Computed values

When AuGaLi(110) (F-43m, no. 216) (19.1 Å film) is calculated with PBE+D3(BJ), the near-Fermi-level density of states (DOS, window half-width ≈ 0.2 eV) is 0.388 states/eV per atom.